{"compound": "chalcopyrite ZnSnAs2", "space_group": "I-42d", "system": "+0.5% biaxial strain in the (001) plane", "method": "DFT-LDA", "strain energy E_s [meV atom⁻¹]": 0.352, "average in-plane normal stress (+ tensile, − compressive) [GPa]": 0.463}